First-principles data

| formula | symmetry | theory | result | measured |
|---|---|---|---|---|
| K6Tl2Sb3 | C2/c | r²SCAN+rVV10 shifted to the HSE06 gap | n(589 nm, E ⊥ ab) 3.17; refractive index na at 589 nm 3.37; b-axis refractive index at 589 nm 4.39 | - |
| Cu8Fe2O5(PO4)4 | C2 | r²SCAN+U shifted to the HSE06 gap | b-axis refractive index at 589 nm 2.10; refractive index n at 9° from [100] (λ = 589 nm) 2.15; 589 nm index of refraction with vibration direction nearly normal to (001) 2.30 | - |
| indium orthophosphate | C2221 | r²SCAN shifted to the HSE06 gap | refractive index na at 589 nm 1.66; b-axis refractive index at 589 nm 1.72; c-axis refractive index at 589 nm 1.71 | InPO4 (orthorhombic, Cmcm): refractive index 1.618 (middle principal value) |
| CuCmOTe | P4/nmm | r²SCAN shifted to the HSE06 gap | ordinary-ray index of refraction at a wavelength of 589 nm 3.16; c-axis refractive index at 589 nm 3.08 | - |
| CuP4N7 | Pmn21 | r²SCAN shifted to the HSE06 gap | refractive index na at 589 nm 2.10; b-axis refractive index at 589 nm 2.07; c-axis refractive index at 589 nm 1.98 | - |
| CsRbNaAs | P63mc | r²SCAN+rVV10 shifted to the HSE06 gap | ordinary-ray index of refraction at a wavelength of 589 nm 3.30; c-axis refractive index at 589 nm 3.16 | - |
| C12H11N3OS | P-1 | r²SCAN+rVV10 shifted to the HSE06 gap | n at 589 nm along the indicatrix axis 50° from the crystallographic c axis 1.65; refractive index n at 48° from [100] (λ = 589 nm) 2.02; refractive index for 589 nm light polarised at an angle of 41° to the b-axis 2.55 | - |
| TeS2 | C2 | r²SCAN+rVV10 shifted to the HSE06 gap | refractive index n at 5° from [100] (λ = 589 nm) 2.99; b-axis refractive index at 589 nm 3.53; 589 nm index of refraction with vibration direction nearly normal to (001) 3.98 | - |
| C8H10Cl2O4Pb2 | P21/c | r²SCAN+rVV10 shifted to the HSE06 gap | refractive index n at 48° from [100] (λ = 589 nm) 1.87; b-axis refractive index at 589 nm 1.90; n at 589 nm along the indicatrix axis 42° from the crystallographic c axis 1.95 | - |
| Ga2AlCrO6 | R3 | r²SCAN+U shifted to the HSE06 gap | ordinary-ray index of refraction at a wavelength of 589 nm 1.97; c-axis refractive index at 589 nm 1.95 | - |
| Ba2PdO3 | Immm | r²SCAN shifted to the HSE06 gap | refractive index na at 589 nm 2.13; b-axis refractive index at 589 nm 2.37; c-axis refractive index at 589 nm 2.41 | - |
| lead(II) zirconate | R-3 | r²SCAN+rVV10 shifted to the HSE06 gap | ordinary-ray index of refraction at a wavelength of 589 nm 2.27; c-axis refractive index at 589 nm 2.18 | PbZrO3 (Pbam): refractive index 2.2 (at 589 nm, greatest principal value), refractive index 2.18 (at 589 nm, middle principal value) |
| Ba6Sn2N | P21/c | r²SCAN shifted to the HSE06 gap | refractive index n at 5° from [100] (λ = 589 nm) 2.94; 589 nm index of refraction with vibration direction nearly normal to (001) 2.96; b-axis refractive index at 589 nm 2.81 | - |
| Na4Sc3CrTe8 | R-3m | r²SCAN+rVV10 shifted to the HSE06 gap | ordinary-ray index of refraction at a wavelength of 589 nm 3.57; c-axis refractive index at 589 nm 3.02 | - |
| Ru(HF2)F4 | P-1 | r²SCAN+rVV10 shifted to the HSE06 gap | refractive index n at 34° from [100] (λ = 589 nm) 1.63; refractive index for 589 nm light polarised at an angle of 29° to the b-axis 1.87; n at 589 nm along the indicatrix axis 24° from the crystallographic c axis 1.92 | - |
| Na4HgI4 | I4/m | r²SCAN+rVV10 shifted to the HSE06 gap | ordinary-ray index of refraction at a wavelength of 589 nm 1.93; c-axis refractive index at 589 nm 1.91 | - |
| SrVO3 | P21/m | r²SCAN+U shifted to the HSE06 gap | n at 589 nm along the indicatrix axis 5° from the crystallographic c axis 1.87; b-axis refractive index at 589 nm 1.90; refractive index at 589 nm nearly parallel to a* 2.11 | - |
| CuCrF6 | R-3 | r²SCAN+U shifted to the HSE06 gap | ordinary-ray index of refraction at a wavelength of 589 nm 2.30; c-axis refractive index at 589 nm 2.51 | - |
| KDySiS4 | P21 | r²SCAN shifted to the HSE06 gap | 589 nm index of refraction with vibration direction nearly normal to (001) 2.15; b-axis refractive index at 589 nm 2.20; refractive index n at 4° from [100] (λ = 589 nm) 2.25 | - |
| Mn3TeO8 | Cmc21 | r²SCAN+U shifted to the HSE06 gap | refractive index na at 589 nm 2.39; b-axis refractive index at 589 nm 2.37; c-axis refractive index at 589 nm 2.26 | - |
| Mg2CdZnS4 | I-42m | r²SCAN shifted to the HSE06 gap | ordinary-ray index of refraction at a wavelength of 589 nm 2.21; c-axis refractive index at 589 nm 2.19 | - |
| Ba6Bi2AsP | P21/c | r²SCAN+rVV10 shifted to the HSE06 gap | refractive index n at 4° from [100] (λ = 589 nm) 3.80; 589 nm index of refraction with vibration direction nearly normal to (001) 4.00; b-axis refractive index at 589 nm 4.15 | - |
| silver(I) nitrite | Imm2 | r²SCAN+rVV10 shifted to the HSE06 gap | refractive index na at 589 nm 1.79; b-axis refractive index at 589 nm 2.42; c-axis refractive index at 589 nm 2.01 | - |
| Na4La3BiS8 | R-3m | r²SCAN+rVV10 shifted to the HSE06 gap | ordinary-ray index of refraction at a wavelength of 589 nm 2.59; c-axis refractive index at 589 nm 2.41 | - |